Calculated properties

The point defect V_Nb× (site 1 of 2) in Nb₂TiPtS₈ (space group No. 156) (supercell of 36 atoms) was studied in r2SCAN+D3(BJ), where its DOS within ~0.4 eV of E_F equals 0.388 states/eV per atom.